According to DFT-LDA, La-substituted Pbca ZrO2 (antipolar orthorhombic), La/(all cations) = 6.25%, compensating O vacancy site fraction = 1.56% (-2% biaxial strain relative to the polar phase's (111) plane, lowest-energy orientation for this phase, one Zr30La2O63 SQS cell) (remark: not checked against measurements) has a shortest axis of the pseudocubic unit cell of 4.979 Å, a median of the three pseudocubic lattice parameters of 5.033 Å and a largest of the three pseudocubic cell lengths of 5.199 Å.
At the DFT (r2SCAN) level, a threefold-coordinated C adatom in a hollow site, bonded to three Si and carrying a dangling bond, near SiO2 on the polar faces of 4H-SiC (model 4) (0.5 Å into the amorphous SiO2 from interface 1, the Si face, (0001), of 4H-SiC against SiO2, total charge 0, reaction: C• + H2 → C-H + H) (remark: one path at one site in one model; the same calculation in HSE06 missed its lab check) shows a reaction energy for infinitely separated reactants and products of 0.08 eV.
At the DFT (r2SCAN) level, a vacancy of Ge next to interstitial O in zinc-blende SiGe in F-43m (an ordered alloy, net spin 0 μB at charge 0 and 1 μB at charge -1, in a metastable form at charge -1) shows a total mass-weighted distortion ΔQ (0/-1) of 2.50 amu^½ Å and a largest shift in atomic position between the relaxed 0 and -1 charge states of 0.15 Å.
According to transition-state theory on rev-vdW-DF2//r2SCAN+rVV10, the etch step (*Ge)2(*GeH)Ge(OH) + HF(g) + HF(g) → (*Ge)2GeF(OH) + *GeH2 + HF(g) (HF breaking the Ge-Ge dimer bond, with a second HF as the proton's relay) on germanium (100)-(2×1) surface whose dimers each carry one OH and one H, with OH always on the same side of the row (reacting Ge with initial Ge–O 1.80 Å and Ge–Ge 2.44, 2.45, 2.51 Å, 2.51 Å bond cleaved, 1.28 nm² supercell) (remark: r2SCAN+rVV10 missed its lab check on barriers; the relay never takes the proton) has a log base 10 of the per-second reaction rate constant of the adsorbed species at 25 °C of -12.6, a log base 10 of the per-second reaction rate constant of the adsorbed species at 250 °C of -1.2 and a log base 10 of the per-second reaction rate constant of the adsorbed species at 600 °C of 4.9.
According to optB86b-vdW on r2SCAN geometries, dissolved Zn in HfC in Fm-3m (rich limits set by the pure elements or spontaneous vacancies, ignoring other compounds) (remark: the same calculation in r2SCAN missed its lab check) has an equilibrium E_a for Hf-vacancy-assisted diffusion from the ground-state site, Hf-rich of 14.76 eV, an activation energy for C-vacancy-mediated diffusion at equilibrium under Hf-rich conditions, referenced to the most stable site of 3.63 eV, an activation energy for Hf-vacancy-mediated diffusion at equilibrium under C-rich conditions, referenced to the most stable site of 10.51 eV and an equilibrium E_a for C-vacancy-assisted diffusion from the ground-state site, C-rich of 5.04 eV.
At the rev-vdW-DF2 level, Ru(acac)2(CO)2 adsorbed on Ru(10-15) precovered with 1.2 acac per nm² (1.69 nm² cell, acac: acetylacetonate) shows a d_min(Ru_ads-Ru_surf) of 3.10 Å, a smallest bond length between C of the adsorbate and Ru of the surface of 2.02 Å, a smallest bond length between O of the adsorbate and Ru of the surface of 2.09 Å, a longest C–C bond in the adsorbed species of 1.52 Å, a largest Ru-O bond length inside the adsorbate of 2.36 Å and a largest C-O bond length inside the adsorbate of 1.37 Å.
At the PBEsol (partly with r2SCAN force constants) + T-matrix level, a carbon atom occupying an arsenic lattice site in zinc-blende aluminium arsenide in No. 216 (charge state -1) (remark: not checked against measurements; the defect's scattering is probably a little low; a charged defect's resonance can depend on the cell's size) shows a lowest phonon scattering resonance frequency (sharp or broad) from phase-shift analysis of 4.2 THz.
At the PBEsol on HSE06 geometries level, a scandium atom occupying a silicon lattice site paired with a vacancy on the carbon sublattice in 4H-carborundum (4H polytype, charge 0, spin 1/2, on the hexagonal site of C and the quasi-cubic site of Si, about Cs symmetry, nucleus: Si with 3 C at 1.85 to 1.90 Å, 3.23 Å from the atom with the most spin, mean of 2 alike) (remark: the isotropic part lacks core polarization) shows a ²⁹Si Fermi contact term of -37.3 MHz and an A_dip(²⁹Si) (A∥ = A_iso + 2A_dip) of -7.43 MHz.
At the r2SCAN molecular dynamics level, the W PKA in WS2 (tungsten(IV) sulfide) (2H, 6-fold S-coordinated PKA, 150 atoms, T = 0 K, r2SCAN+rVV10 lattice constants, PKA direction [-1 0.73 0.27 -0.02] at 55° to a bond, impact parameter 0.8 Å on the W atom 3.1 Å ahead, one run, E_PKA = 51.4 eV) shows a PKA displacement at t = 1058.75 fs of 1.22 Å and a PKA displacement at t = 1586.44 fs of 2.17 Å.
According to DD-PBE0 on HSE06 geometries, a nitrogen atom occupying an oxygen lattice site paired with a zirconium atom occupying a silicon lattice site in quartz (silicon(IV) oxide) in No. 154 (charge +2, spin 1/2, about C1 symmetry, nucleus: Si with 4 O at 1.58 to 1.74 Å, 2.74 Å from the atom with the most spin) has a net spin within the atom's Voronoi cell of 0.002 electrons.
At the DFT (r2SCAN) level, W substituted at Cu sites of the θ-CuAl2(001)/TiN(001) coincidence interface, Al-terminated on the θ-CuAl2 side (1 solute per 0.72 nm², 1:4 surface unit cell match, twist angle 0°, TiN strain 0.3% and 0.3%) (remark: this method missed its lab check; an idealized interface, with no sites tried inside the TiN; may depend strongly on the coverage) shows a Rice-Wang change in cleavage work per impurity atom (negative when embrittling), impurity left on the TiN side of the cleaved interface of 5.24 eV and a ΔW_sep (solute on the TiN fracture surface) of 1.17 J m-2.
At the DFT (r2SCAN) level, an O atom (bonded to 3 In; 2.41 Å from the defect) at interstitial H (charge -1; as a hydroxyl; nearest metals In at 2.6 Å, In at 3.0 Å, In at 3.0 Å, In at 3.3 Å and In at 3.3 Å) in In-Zn-O in the amorphous phase (In:Zn at. ratio 5:1) (remark: such values missed their lab check; a learned potential made the glass; the structure isn't a minimum in HSE06; it may ionize in a larger cell; metals trap two of the electrons, and in HSE06 such forms are almost never as stable as charge +1; includes a lasting rearrangement of the glass) shows a ¹⁷O quadrupolar coupling constant C_Q of 3.73 MHz and a η_Q of 0.55.
At the harmonic transition-state theory on optB88-vdW//rev-vdW-DF2 level, the reaction Mo(C2H5)Cp2Cl* → Mo(C2H4)Cp2Cl* + H* on Mo(110) (remark: the same calculation in rev-vdW-DF2 missed its lab check on barriers; an adsorbate's ring lies on the surface, and has nearly left its metal; the barrier may be far too high, as the path may not begin at the reactant's lowest pose) shows a base-10 logarithm of the forward reaction rate constant in s⁻¹ at 200 °C of 8.6, a base-10 logarithm of the forward reaction rate constant in s⁻¹ at 400 °C of 9.9 and a log₁₀(k_−1/s⁻¹), reverse step, per site with θ = 1 for each reacting adsorbate, T = 300 °C of -0.2.
At the r2SCAN+rVV10 level, a single Nb atom adsorbed on clean TiC(100) (remark: this method missed its lab check on barriers) shows an E_a for hopping along the fast-diffusion direction of 0.824 eV.
At the r2SCAN-D4/SMD//B3LYP-D4 with no outer waters level, the aqueous equilibrium [RuO(OH)4] + C3H4O4 ⇌ [RuO2(C3H3O4)(OH)(H2O)] + H2O (ligand, in any protonation state: malonate) (remark: not checked against measurements, and ωB97M-V/SMD's mean absolute error on binding constants is 9.3 log units) shows a log K_eq at 25 °C of -1.6.
At the binary-encounter-Bethe (BEB) theory on G0W0 levels//ωB97X-D3(BJ) level, gaseous IO (name: iodine monoxide) (remark: not checked against measurements) shows a σ_ion (total, electron impact, 10 eV) of 0.0169 Å², a σ_ion (total, electron impact, 12 eV) of 0.352 Å², a σ_ion (total, electron impact, 15 eV) of 1.19 Å², a σ_ion (total, electron impact, 20 eV) of 2.68 Å², a σ_ion (total, electron impact, 30 eV) of 4.62 Å² and a σ_ion (total, electron impact, 50 eV) of 6.14 Å².
At the r2SCAN-D4//ωB97X-D3(BJ) level, the reactant complex of the gas-phase ligand exchange Ti(N(CH3)2)4 + BCl3 → Ti(N(CH3)2)3Cl + BCl2N(CH3)2 (singlet spin state) (remark: not checked against measurements) shows a relative enthalpy at 298 K (vs. separated reactants) of -141.1 kJ/mol.
At the r2SCAN ΔSCF on r2SCAN+rVV10 geometries level, a surface Zn atom (bonded to 4 O; 1.3 Å below the adsorbate-free surface's top heavy atom; one of 3 alike) beside reacted HCOOH (split into OH (on Zn) and CHO (on O and Zn)) on ZnO(0001) (wurtzite, hydroxylated, 5.6 bridging OH/nm²) (adsorption density 0.92 nm⁻²) (remark: the slab has an unscreened polarization field; the slab's own field lowers the top's lines by roughly 0.2 eV against the substrate's; other products may be lower) shows a XPS chemical shift of Zn 2p3/2 from the substrate component of 0.45 eV and an initial-state term of ΔE_B(Zn 2p3/2) relative to the substrate line of 0.24 eV.
At the DFT (r2SCAN) level, an In atom (neighbours O at 2.17, 2.18, 2.20 and 2.30 Å; nearest metal Zn at 3.07 Å; 5.39 Å from the defect) with the most spin in its sphere at an O vacancy (charge +1; the missing O was bonded to 1 In, 1 Ga and 2 Zn; nearest metals Ga at 2.0 Å, In at 2.1 Å, Zn at 2.7 Å, Zn at 2.8 Å and In at 3.3 Å) in amorphous InGaZnO4 of low density (4.75 g/cm³) (remark: not checked against measurements; a learned potential made the glass; this method's Ga and In couplings were 30 to 70% too small in two measured radicals; the isotropic part lacks core polarization; this form is never the stable one in HSE06) shows an isotropic hyperfine constant A_iso of ¹¹⁵In of 3577 MHz, a smallest-magnitude eigenvalue of the In-115 hyperfine matrix of 3523 MHz, a second-strongest principal hyperfine coupling to the indium-115 nucleus of 3525 MHz and an A_max(¹¹⁵In) (hyperfine principal value of largest magnitude) of 3682 MHz.
At the PBEsol on HSE06 geometries level, zirconium at a substitutional site in cubic diamond (carbon) (charge +1, spin 1/2, about Cs symmetry, nucleus: Zr with 12 C at 1.90 to 2.65 Å, part of the defect, 1.9 Å from the atom with the most spin) (remark: the isotropic part is numerically unsure by about 3 MHz; the isotropic part lacks core polarization) shows a ⁹¹Zr isotropic hyperfine coupling constant of 29.2 MHz.
According to PBEsol ΔSCF on r2SCAN+rVV10 geometries, a surface Hf atom (bonded to 5 O, and to F of the adsorbate; 0.9 Å below the adsorbate-free surface's top heavy atom; one of 2 alike) beside reacted F2 (split into 2 × F (on Hf)) on pristine (001) facet of m-HfO2 (adsorption density 0.95 nm⁻²) (remark: its lab check passed, but had no case like this; the surface is metastable, as it has a lower form; other products may be lower; less sure for a transition metal in a compound) has a XPS chemical shift of Hf 4f7/2 from the substrate component of 0.36 eV.
At the LAK ΔSCF on r2SCAN geometries level, an O atom (neighbours Ga at 1.88 Å (which has 4 O), Ga at 1.94 Å (4 O), In at 2.23 Å (6 O), In at 2.31 Å (6 O)) in amorphous In-Ga oxide (In:Ga = 1:2) (defect-free, quenched sample 3) (remark: not checked against measurements; a learned potential made the glass) shows a ΔBE(O 1s) relative to the O mean in the defect-free film of 0.74 eV.
At the RPBE ΔSCF on r2SCAN+rVV10 geometries level, a Cl atom (bonded to 3 Pd of the surface) of the adsorbed product of the step TiCl4 → TiCl3* + Cl* on clean Pd(111) (adsorption density 0.95 nm⁻²) (remark: its lab check passed, but had no case like this; the product may have lower forms) shows a binding energy of the Cl 2p3/2 photoemission line (zero at the Fermi level, calibrated using one measured line) of 198.06 eV.
At the transition-state theory with Eckart tunneling on CCSD(T)//ωB97X-D3(BJ) level, the gas-phase protolysis NbCl4I + HI → NbCl3I2 + HCl (remark: the same calculation in ωB97M-V missed its lab check on rates; its basis overbinds saddles with such heavy atoms, so the barrier is probably too low) shows a log10(k_∞/cm³ molecule⁻¹ s⁻¹) at 100 °C of -17.2, a log10(k_∞/cm³ molecule⁻¹ s⁻¹) at 200 °C of -16.5, a log10(k_∞/cm³ molecule⁻¹ s⁻¹) at 300 °C of -16.0 and a log10(k_∞/cm³ molecule⁻¹ s⁻¹) at 400 °C of -15.6.
According to hybrid DFT (HSE06), an As vacancy near the Al2O3/GaAs(001) interface with As termination (interface 1, upper (001) surface of GaAs, As-terminated, adjoining Al2O3: site 0.7 Å within GaAs, bonded to 2 Al + 2 Ga) (remark: one site in one model; the defect moves or rebonds away from this site) has a net spin magnetic moment in charge state +1 of 0.00 μ_B and a shortest Ga-Ga distance across the vacancy in charge state +1 of 2.46 Å.
At the DFT (r2SCAN) level, Mg2Pd in Fd-3m shows an a of 12.023 Å.
According to ωB97M-V/SMD//B3LYP-D4, the aqueous cleavage of the Ge-Ge bond of GeH2(GeH3)-GeH3 (a cluster model of germanium) by F⁻ (1 further explicit water, etchant at 1 mol/L, direct path with no adduct) (remark: this method missed its lab check; with so few waters the separated reactants lie too high, so the etchant seems too reactive) has a ΔG(separated reactants → reactant complex) at 25 °C of 24.2 kJ/mol, an intermediate free energy referenced to the free reactants (bond broken, entering group bonded to the centre, 25 °C) of 97.8 kJ/mol, a ΔG(TS2, Ge–O formation + H transfer) vs. separated reactants at 25 °C of 123.1 kJ/mol and a Gibbs free energy change from the separated reactants to the product complex at 25 °C of 46.4 kJ/mol.
According to r2SCAN+rVV10, GaN(10-10) terminated by one OH per top Ga and one H per top N, after OH→Br substitution of 1.0 per nm² (surface area of 0.99 nm² per cell) (remark: from a provisional projection) has a mean ICOHP per Br-Ga bond, added Br with 1 Ga neighbors of -6.10 eV and a mean Br-Ga bond order (ICOBI) for added Br bonded to 1 Ga of 0.84.
At the r2SCAN+rVV10 level, the ligand transfer F* + WCl6 → Cl* + WFCl5, which hands Cl to a top Li atom (originally bonded to 5 F) on LiF(100) (surface area of 1.18 nm² per cell) shows a Cl-Li distance of the newly formed bond in the product of 2.37 Å.
At the LAK on r2SCAN geometries level, an O atom (bonded to 2 In and 2 Zn; 2.81 Å from the defect) at an O vacancy holding one H (charge +1; as H on metal; the missing O was bonded to 3 In and 1 Zn; nearest metals In at 2.2 Å, In at 2.5 Å, Zn at 2.5 Å, In at 2.5 Å and In at 3.0 Å) in amorphous mixed oxide of indium, gallium and zinc in the atomic proportions 1:3:6 (remark: such values missed their lab check; a learned potential made the glass) shows a ¹⁷O quadrupolar coupling constant C_Q of 3.33 MHz.
According to hybrid DFT (HSE06), wurtzite ZnO with Na on 8.33% of the cation sites and B on 8.33% of the cation sites (stress-free, one quasi-random Zn40Na4B4O48 cell, single domain) (remark: not checked against measurements) has an e33 of 1.35 C m⁻², an e31 of -0.44 C m⁻², an e15 of -0.38 C m⁻² and an effective thin-film piezoelectric coefficient e31,f of -1.10 C m⁻².
At the r2SCAN+rVV10 level, initially clean ZrN(100) after adsorption of 1.2 O atoms per nm² (surface area of 0.84 nm² per cell) (remark: a rebuilt layer, which a real surface needn't reach) shows a total number of ruptured back bonds in the cell of 1.